DFT results

tetragonal Cd₂ZnBeSe₄ in P-42m by DFT (LDA) (remark: doubtful: it includes the strain energy of another functional's geometry) → BeZn₃Se₄–BeCd₃Se₄ mixing energy (P-43m endmembers as reference) 11.26 meV per atom